First-principles data

compound; system; method; remark; result
free-standing ZrO2 slab (parent phase: tetragonal P42/nmc, orientation: (101), cation layers: 5); 1 adsorbed H2O per face per 45 Å² surface unit cell, indices based on a 3.6 × 3.6 × 5.2 Å unit cell; one-shot HSE06 on r2SCAN+rVV10 orbitals and geometries; not checked against measurements; "formation energy relative to monoclinic P21/c bulk and gas-phase H2O at 0 K 272.1 meV per cation; total energy of the corresponding bulk phase relative to the bulk m-phase (P21/c) 96.6 meV per cation"
a free-standing (100) film of 8 cation layers cut from tetragonal (P42/nmc) HfO2; indexed on a 3.6 × 3.6 × 5.2 Å cell, with 5 H2O taken up on each face per 37 Å² cell; PBEsol on r2SCAN+rVV10 geometries; "not checked against measurements; it may have no barrier to the lower form; only metastable"; formation energy relative to monoclinic P21/c bulk and gas-phase H2O at 0 K -130.5 meV per cation
free-standing Hf0.5Zr0.5O2 slab (parent phase: monoclinic P21/c, orientation: (110), cation layers: 8); cations ordered in alternating Hf and Zr planes, 1 H2O per surface, in-plane cell area 38 Å²; one-shot HSE06 on r2SCAN+rVV10 orbitals and geometries; not checked against measurements; "formation energy relative to monoclinic P21/c bulk and gas-phase H2O at 0 K 211.6 meV per cation; total energy of the corresponding bulk phase relative to the bulk m-phase (P21/c) 0.1 meV per cation"